Compound	Symmetry	System	Method	Remark	Result
Pu2SeF4	R-3m	-	DFT (r2SCAN)	-	magnetisation 1.05 T
LaMg5Sb4	P-3m1, trigonal	121Sb Mössbauer resonance	r2SCAN+rVV10	-	mean isomer shift against InSb 1.40 mm/s
BaGd2Si3O10	P21/m, monoclinic	-	DFT (r2SCAN)	-	distance to the next valence band of its spin 0.00 eV
PbCPH6Br3	Pm, monoclinic	-	r2SCAN+rVV10	-	hole mass (at 4° from [10−1]) 0.23 m_e; hole mass (along b) 0.24 m_e; hole mass (at 4° from [101]) 0.27 m_e
Ba4IrGa3	Pmm2, orthorhombic	-	DFT (r2SCAN)	-	plasma frequency 2.02 eV; rms Fermi velocity 2.54 ×10⁵ m/s; resistivity times mean free path 34.3 ×10⁻¹⁶ Ω m²; lowest plasma frequency 1.32 eV; highest plasma frequency 2.57 eV; resistivity times mean free path along best axis 24.8 ×10⁻¹⁶ Ω m²
LaBi3Ni4O12	P1	-	r2SCAN+U	-	energy of formation -1.5 eV per atom
Sc4NiRh2	R-3m, rhombohedral	-	DFT (r2SCAN)	-	plasma frequency 4.09 eV; rms Fermi velocity 4.80 ×10⁵ m/s; resistivity times mean free path 14.5 ×10⁻¹⁶ Ω m²; lowest plasma frequency 4.08 eV; highest plasma frequency 4.09 eV; resistivity times mean free path along best axis 14.4 ×10⁻¹⁶ Ω m²
CaMgMnO4F	C2/c, monoclinic	-	r2SCAN+U shifted to the HSE06 gap	-	refractive index at long wavelengths 1.90; electronic permittivity 3.61; refractive index at 589 nm 1.96; birefringence at long wavelengths 0.064; birefringence at 589 nm 0.072; Abbe number 21
YbHgSn	P63mc, hexagonal	-	DFT (r2SCAN)	metallic, and in good metals electrons carry most of the heat	bulk over shear modulus 2.15; longitudinal sound speed 2.88 km/s; transverse sound speed 1.54 km/s; mean sound speed 1.72 km/s; Debye temperature 174 K; minimum lattice thermal conductivity 0.38 W/(m K)
HfSbSe4	C2/m, monoclinic	-	r2SCAN+rVV10	-	unscreened plasma energy of free electrons 2.76 eV; least unscreened plasma energy over polarisations 1.30 eV; lowest plasmon 18.77 eV; interband onset 0.66 eV; sunlight absorbed by an opaque piece 68 %; daylight through a 10 nm film 46 %
Ni8AlGe2	Immm, orthorhombic	-	DFT (r2SCAN)	-	width of hyperbolic range 0.00 eV; mean interband ε2 from 800 to 2500 nm 50
TiTa4Mo	C2/m, monoclinic	-	DFT (r2SCAN)	-	bulk modulus 194 GPa